1. CrPd$_{6}$Au$_{2}$ intermetallic (space group C2/m): MACE-MPA-0 (machine-learned potential) compression modulus 146 GPa